First-principles data

[MACE-MPA-0 (machine-learned potential)] ordered Sc2Si0.5Ge0.5S in #10: volume = 19.2 Å³/atom
[r²SCAN] Ca4MgAg5 in #123: lattice constant a = 3.615 Å, lattice constant c = 18.09 Å
[HSE] Ag2MnF6 in #12, Hg incorporated on the Ag sublattice (HgAg), 1 of 6 replaced: calculated gap between filled and empty levels = 2.376 eV, net spin moment of the cell = 10 μB, largest spin moment on one atom = 3.440 μB
[PET-OMat-S (machine-learned potential)] V2AlN in R-3m: bulk modulus = 154 GPa
[r²SCAN] ZrTiV3Ir in #160: transverse speed of sound in a polycrystal = 3.022 km/s, elastic Debye temperature = 402.4 K
[MACE-MPA-0 (machine-learned potential)] MgTaRh2 in P4/mmm: volume = 16.0 Å³/atom
[r²SCAN] Ba2CuGe2O7 in P-421m, (100) surface, 8.5 Å film: largest spin moment on one atom = 0.577 μB
[r²SCAN] Ti3Ta2Nb2Ru7 in #6, neutral missing Ta atom (VTa) (site 1 of 2), relative to the pure elements, supercell of 28 atoms: formation energy = 2.25 eV
[rVV10] ordered Sb2SSe0.5Te1.5 in #8, atomically thin sheet, 2 ML: mean distance to the nearest neighbour = 2.844 Å, height between the outermost atoms = 17.15 Å, mean spacing of the layers = 9.874 Å
[r2SCAN+D4] CaAg11Zn in #2, neutral Zn on the Ag site (ZnAg) (next to 12 Ag, 1 Ca and 1 Zn), relative to the pure elements, supercell of 26 atoms (remark: doubtful: it includes the strain energy of another functional's geometry): formation energy = 0.12 eV
[GGA-PBEsol] Rb2PBr5 in I4mm: formation energy = -1.19 eV/atom
[HSE] IrCo6Ni5 in #65, neutral missing Co atom (VCo) (next to 4 Co, 1 Ir and 7 Ni), supercell of 36 atoms (remark: doubtful: the cells may be in different spin or electronic states, so their differences needn't come from the stated change): density of states within about 0.4 eV of the Fermi level = 0.312 states/eV per atom, spin polarisation near the Fermi level = -30.03 %, net spin moment of the cell = 48.61 μB, largest spin moment on one atom = 2.240 μB
[DFT-LDA] ZrPtSSe3 in #6, atomically thin sheet, 3 ML (remark: doubtful): ionization potential = 5.43 eV
[r2SCAN+SOC] Mg2YSnN in #123, neutral Mg on the Sn site (MgSn), supercell of 30 atoms: density of states within about 0.4 eV of the Fermi level = 0.162 states/eV per atom
[BEEF-vdW] CsLiTlBi in R3m, (11-20) surface, 4.9 Å film (remark: doubtful: it includes the strain energy of another functional's geometry): surface energy = 0.26 J/m2
[GGA-PBEsol] Mo3Al8 in #12, Mn incorporated on the Mo sublattice (MnMo) (12-fold site), 1 of 9 replaced: density of states within about 0.4 eV of the Fermi level = 0.271 states/eV per atom, spin polarisation near the Fermi level = 9.44 %, net spin moment of the cell = 1.153 μB, largest spin moment on one atom = 1.595 μB